Computed values

* substrate-free ZrO$_2$ film with a thickness of 6 cation layers, cut parallel to the (010) plane of the polar Pca21 crystal, top and bottom surfaces each with 2 adsorbed HCl per 27 Å² cell, polar direction c: PBEsol on r2SCAN+rVV10 geometries (remark: not checked against measurements; sensitive to the arrangement of H) absolute value of the vacuum-level discontinuity across the film 0.00 eV